First-principles data

Compound  Case  Functional  Remark  Result
Cu_Al at the Σ5 (210)[001] STGB of CsCl-type RuAl  one impurity atom per 1.19 nm²  RPBE  not checked against measurements  Rice-Wang strengthening energy per solute atom (positive = strengthening, negative = embrittling), solute in its most stable site on either fracture surface -0.21 eV
P at the coincidence boundary between Mo (110) and hexagonal wurtzite AlN (0001̄) terminated by N  A = 0.84 nm² per solute, coincidence lattice of 6:5 surface meshes, azimuthal rotation 19.5°, AlN strained by 1.4% and -0.6%  r2SCAN meta-GGA  this method missed its lab check; an idealized interface, with no sites tried inside the AlN; includes a transfer of charge that parted faces wouldn't have  Rice-Wang change in work of separation per solute atom, solute on the AlN fracture surface (negative if embrittling) -1.60 eV; solute-induced change in the work of separation per unit area, with the solute left on the AlN fracture surface -0.30 J/m2
Ta_Si substitutional defect at the (114) symmetric [11̄0]-tilt grain boundary in C11b WSi₂  one impurity atom per 0.82 nm²  RPBE  not checked against measurements; the fracture surfaces are metastable  change in Griffith work of interfacial separation per solute atom (Rice-Wang, negative if embrittling), solute kept at the site where cleavage finds it 0.32 eV
W substituting for Sc at the coincidence interface of Al3Sc(111) with Ru(0001)  one solute atom per 0.87 nm², matched at 3:13 surface cells, rotated by 16.1°, Ru strained by 2.7% and 2.7%  RPBE  the same calculation in r2SCAN missed its lab check; an idealized interface, with no sites tried inside the Ru; the conductor would break within itself first  Rice-Wang change in work of separation per solute atom, solute on the Al₃Sc fracture surface (negative if embrittling) 0.22 eV
Ag at the Σ3 (112)[1-10] symmetric tilt grain boundary in bcc W  one solute atom per 0.74 nm²  RPBE  only its sign in r2SCAN was checked against measurements  Rice-Wang strengthening energy per solute atom (positive = strengthening, negative = embrittling), solute in its most stable site on either fracture surface -2.47 eV
Nb at the coincidence-site-lattice interface Ru(0001)/β-Si₃N₄(0001)  A = 1.58 nm² per solute, coincidence lattice of 25:3 surface meshes, azimuthal rotation 30°, Si₃N₄ strained by 2.6% and 2.6%  DFT (PBEsol)  the same calculation in r2SCAN missed its lab check; an idealized interface, with no sites tried inside the Si3N4; the fracture surfaces are metastable; includes a transfer of charge that parted faces wouldn't have  Rice-Wang change in work of separation per solute atom, solute on the Si₃N₄ fracture surface (negative if embrittling) 1.66 eV
Cl on the Si site at the coincidence interface between the (110) face of tetragonal MoSi₂ and two graphene layers  interfacial area of 0.71 nm² per solute, 4:13 surface-cell matching, rotated 13.9°, strains of 2.1% and 1.8% applied to the graphene  RPBE+D4  the same calculation in r2SCAN missed its lab check; an idealized interface, with no sites tried inside the graphene; its dispersion energy is unsure; its electronic state is unsure  Rice-Wang change in work of separation per solute atom, solute on the MoSi₂ fracture surface (negative if embrittling) -1.26 eV
La at the Cu(111)/TiN(111) coincidence interface with N-terminated TiN  A = 0.66 nm² per solute, coincidence lattice of 4:3 surface meshes, azimuthal rotation 30°, TiN strained by -2.4% and -2.4%  DFT (PBEsol)  the same calculation in r2SCAN missed its lab check; an idealized interface, with no sites tried inside the TiN; may depend strongly on the coverage; the two sides sheared, so it depends on the coverage  Rice-Wang change in work of separation per solute atom, solute on the Cu fracture surface (negative if embrittling) -1.06 eV
Zn at the Mo(110)/β-Si₃N₄(0001) coincidence interface  A = 1.05 nm² per solute, coincidence lattice of 15:2 surface meshes, azimuthal rotation 19.5°, Si₃N₄ strained by 3.6% and 1.5%  r2SCAN meta-GGA  this method missed its lab check; an idealized interface, with no sites tried inside the Si3N4; the fracture surfaces are metastable  Rice-Wang change in work of separation per solute atom, solute on the Mo fracture surface (negative if embrittling) -0.24 eV; areal change in interface separation energy caused by the solute, solute left on the Mo surface -0.04 J/m2
interfacial F at coincident Ru(0001)/TiN(001)  A = 1.01 nm² per solute, coincidence lattice of 16:11 surface meshes, azimuthal rotation 4.3°, TiN strained by 3.1% and -0.2%  r2SCAN meta-GGA  this method missed its lab check; an idealized interface, with no sites tried inside the TiN  Rice-Wang change in work of separation per solute atom, solute on the Ru fracture surface (negative if embrittling) -1.42 eV; areal change in interface separation energy caused by the solute, solute left on the Ru surface -0.22 J/m2
substitutional Ru on Si sites at the (011) twin boundary of C54-TiSi₂  areal solute density 1/1.13 nm⁻², indices referred to a cell with a < b < c  RPBE  not checked against measurements; the fracture surfaces are metastable  Rice-Wang strengthening energy per solute atom (positive = strengthening, negative = embrittling), solute in its most stable site on either fracture surface -0.92 eV
Ge at the Σ13 (314̄0)[0001] symmetric tilt grain boundary in hcp Ru  one impurity atom per 0.83 nm²  RPBE  only its sign in r2SCAN was checked against measurements; the host has moments that may be an artifact  Rice-Wang strengthening energy per solute atom (positive = strengthening, negative = embrittling), solute in its most stable site on either fracture surface -1.04 eV
Ti replacing W at the coincidence heterointerface of the tetragonal polymorph of WSi₂, (110) face, and the Ta-terminated (0001) face of WC-prototype TaN  A = 0.71 nm² per solute, coincidence lattice of 4:9 surface meshes, azimuthal rotation 0.2°, TaN strained by 3.1% and 2.3%  r2SCAN meta-GGA  this method missed its lab check; an idealized interface, with no sites tried inside the TaN; the host has moments that may be an artifact; the conductor would break within itself first  Rice-Wang change in work of separation per solute atom, solute on the WSi₂ fracture surface (negative if embrittling) -0.47 eV; solute-induced change in the work of separation per unit area, with the solute left on the WSi₂ fracture surface -0.11 J/m2
Ni substituting for Al at the Σ3 (112)[1-10] symmetric tilt grain boundary in CsCl-type RhAl  one solute atom per 0.87 nm²  DFT (PBEsol)  not checked against measurements  Rice-Wang strengthening energy per solute atom (positive = strengthening, negative = embrittling), solute in its most stable site on either fracture surface 0.75 eV
interfacial Sn at coincident Ru(0001)/3C-SiC(111) (Si-terminated)  A = 0.76 nm² per solute, coincidence lattice of 4:3 surface meshes, azimuthal rotation 30°, SiC strained by 1.4% and 1.4%  RPBE  the same calculation in r2SCAN missed its lab check; an idealized interface, with no sites tried inside the SiC  Rice-Wang change in work of separation per solute atom, solute on the Ru fracture surface (negative if embrittling) -1.52 eV
P substituting for Co at the Σ11 (113)[1-10] symmetric tilt grain boundary in fluorite CoSi2  one solute atom per 0.94 nm²  DFT (PBEsol)  not checked against measurements; the fracture surfaces are metastable  change in Griffith work of interfacial separation per solute atom (Rice-Wang, negative if embrittling), solute kept at the site where cleavage finds it -0.70 eV